Calculated properties

According to HSE06, Al2Ba2CuF14Mn (C2/c) has a theoretical least direct gap of 4.28 eV.
Experiment gives Mn4N (Pm-3m) a saturation moment per atom of 0.24 μB (0 K, magnetization). At the r2SCAN level, antiperovskite Mn4N (Pm-3m) shows a net magnetic moment of 1.16 μB/atom.
At the r2SCAN level, Mn2Co6C (Fm-3m) shows an absorption of a small sphere in water (400 to 700 nm) of 11 μm²/μm³ and an absorption of a small sphere in water (700 to 1350 nm) of 5.8 μm²/μm³.
At the r2SCAN level, Ga4MgPt3Y2 (P-4m2) shows a volume of 18.8 Å³/atom.
According to r2SCAN+U, F6NiRa2 (I4/mmm) has an electrons per atom (filled shells, Ni 3d) of 8.2, a band centre from the valence band top (filled shells, Ni 3d) of -1.60 eV, an electrons per atom (filled shells, F 2p) of 5.8 and a band centre from the valence band top (filled shells, F 2p) of -1.98 eV.
At the r2SCAN+rVV10 level, AgCl6Cs2Gd (Fm-3m) shows a nearest neighbours (Gd–Cl) of 2.65 Å, a nearest neighbours (Ag–Cl) of 2.69 Å and a nearest neighbours (Cs–Cl) of 3.78 Å.
At the r2SCAN shifted to the HSE06 gap level, BaLu2S4 (Pnma) shows a refractive index at 589 nm (along a) of 2.43, a refractive index at 589 nm (along b) of 2.49 and a refractive index at 589 nm (along c) of 2.47.
At the r2SCAN+rVV10 level, CeClH2 (P-3m1) shows a magnetisation of 0.18 T.